According to r2SCAN ΔSCF on r2SCAN+rVV10 geometries, a surface Hf atom (bonded to 5 O, and to F of the adsorbate; 0.9 Å below the adsorbate-free surface's top heavy atom) beside intact adsorbed SF6 on bare (001) surface of monoclinic HfO2 (surface concentration Γ = 0.95 nm⁻²) (remark: its lab check passed, but had no case like this; the surface is metastable, as it has a lower form; less sure for a transition metal in a compound) has a Hf 4f7/2 binding energy shift relative to the substrate peak of 0.11 eV, a ΔBE_initial(Hf 4f7/2) vs. substrate peak of -0.06 eV and a Hf 4f7/2 final-state shift vs. the substrate line of 0.17 eV.